Compound  System  Method  Remark  Result
Al2SiO5 (amorphous)  reaction Al-O + HF → Al-F + H-O of one molecule with one Al-O bond, at one 1.72 Å bond selected for a low transition-state energy, attacked Al coordinated by 4 O, leaving O by 1 Si and 1 Al, Al–O–Si angle 121°  rev-vdW-DF2 on r2SCAN+rVV10 geometries  barely checked against measurements; a learned potential made the glass; probably about 0.2 eV too low, to judge by coupled cluster on molecules; the search is unsure in glasses with a metal; next to no barrier is left with zero-point energy; the attacked bond doesn't fully break  activation barrier (from the molecule's lowest state beside the bond) 0.02 eV
clean Si0.25Ge0.75(001)-2×1  band of the Si-Si stretch of SiH3 bonded to Si (mixed with the motion of the slab's own bonds; one mode per cell) at the reacting site after the step SiH4(g) → SiH3* + H* (at the two atoms of one dimer (bare Si and bare Si)), A_cell = 2.5 nm²  rev-vdW-DF2  the product may have lower forms  harmonic wavenumber 450 cm-1